monoclinic HfO2 (P21/c), N on O's site next to Ta on Hf's site, on the O site with 3 Hf neighbours at a mean 2.08 Å, net spin 0 μB at charge +2 and 1 μB at charge +1 | DD-r2SCAN (remark: one charge is never the lowest (negative U); a lower electronic state was found; the host also self-traps holes; such values missed their lab check) | vertical optical ionization energy, hole to the valence band, initial charge state +2: 5.63 eV
zinc-blende GaP (F-43m), Cr on Ga's site, charge -1, 4 unpaired electrons, no free-carrier scattering, 1e20 defects/cm³ | PBEsol (partly with r2SCAN force constants) + T-matrix and Boltzmann transport (remark: the same calculation in r2SCAN missed its lab check on dopants that give free carriers; the defect's scattering is probably a little low; leaves out scattering by the defect's spin or reorientation; rough, as its electronic state depends on the k-points; sensitive to a small gap between the defect's levels) | avg. phonon-defect relaxation rate 1/τ_def (f = 0.5 THz): 3.6 ns⁻¹ | avg. phonon-defect relaxation rate 1/τ_def (f = 1 THz): 470 ns⁻¹ | avg. phonon-defect relaxation rate 1/τ_def (f = 1.5 THz): 110 ns⁻¹ | avg. phonon-defect relaxation rate 1/τ_def (f = 2 THz): 100 ns⁻¹ | avg. phonon-defect relaxation rate 1/τ_def (f = 3 THz): 66 ns⁻¹
solid Sr(C14H23)2(thf) (C14H23 has SMILES CC(C)c1cc(C(C)C)c(C(C)C)[cH-]1), molecular crystal, space group C2/c, 2 formula units per primitive cell | r2SCAN+rVV10//rev-vdW-DF2 (remark: the same calculation in rev-vdW-DF2 missed its lab check on differences between like compounds; melting and decomposition are ignored) | base-10 logarithm of the vapor pressure in Pa at 25 °C: -12.0 | base-10 logarithm of the vapor pressure in Pa at 200 °C: -0.3 | base-10 logarithm of the vapor pressure in Pa at 250 °C: 1.6 | base-10 logarithm of the vapor pressure in Pa at 300 °C: 3.2 | temperature giving 1 Torr saturation vapor pressure over the solid: 539 K
interstitial C near the interface of nitrided SiO2 on 4H-SiC(11-20), 2.3 Å into the 4H-SiC from interface 2, bonded to 1 C + 1 N + 1 Si at charge +2, bonded to 4 Si at charge -1 | HSE06 (remark: one site in one model; the defect moves or rebonds away from this site) | spin-only total magnetic moment of the supercell, charge state 0: 0.00 Bohr magnetons | shortest bond distance from the C atom, to a neighbouring Si, charge state 0: 1.856 Å | atomic charge of C in the intrinsic atomic orbital basis, charge state 0: -1.10 e
reaction Ni(Me-amd)2(g) + 4 O2(g) → Ni(s) + 4 CO2(g) + 4 HCN(g) + 7 H2(g), Me-amd: N,N'-dimethylacetamidinate | rev-vdW-DF2 (remark: this method missed its lab check, putting depositions too far uphill) | E_elec(products) − E_elec(reactants): -9.07 eV | reaction Gibbs energy at 200 °C with all gaseous species at partial pressures of 1 bar: -16.86 eV | reaction Gibbs energy at 300 °C with all gaseous species at partial pressures of 1 bar: -18.15 eV | reaction Gibbs energy at 400 °C with all gaseous species at partial pressures of 1 bar: -19.46 eV
Si substituting for Sc at the coincidence interface of Al3Sc(111) with Si-terminated 3C-SiC(111), substituting on the most open Sc site, one solute atom per 1.16 nm², matched at 4:13 surface cells, rotated by 13.9°, SiC strained by 4.1% and 4.1% | r2SCAN (remark: not checked against measurements; an idealized interface, with no sites tried inside the SiC) | energy of the segregated solute minus that of the solute on a substitutional site in bulk Al3Sc: -0.78 eV
adsorbate-free Ge(100) with buckled Ge-Ge dimers in a p(2×2) arrangement, C atom (bonded to H and 2 C, and to Ge of the surface; one of 2 alike) of intact adsorbed benzene, coverage 0.78 per nm² | PBEsol ΔSCF on r2SCAN+rVV10 geometries | C 1s core ionization energy (relative to the vacuum level of the surface with no adsorbate, calibrated using one experimental peak): 289.08 eV
cleavage of the W-N bond by aqueous F⁻ in the WO2(OH)-NHWO2OH cluster model of an oxidized W nitride surface, 3 further explicit waters, etchant at 1 mol/L, a path on which the metal first binds the new group | ωB97M-V/SMD//B3LYP-D4 (remark: this method missed its lab check; the metal has fewer neighbors than in many solids, so may react far more easily than its film; the metal may hold too few waters; ωB97M-V's barriers on metals are below measured ones; forms with a further bridge, which can be much lower, were left out) | gas-phase electronic contribution to ΔG‡ at 25 °C: 14.8 kJ/mol | continuum solvation contribution to the Gibbs energy of activation at 25 °C: 22.1 kJ/mol | zero-point energy contribution to the Gibbs free energy of activation at 25 °C: -3.5 kJ/mol | thermal enthalpy contribution to the Gibbs free energy of activation at 25 °C: -1.8 kJ/mol | −TΔ‡S (25 °C): 2.3 kJ/mol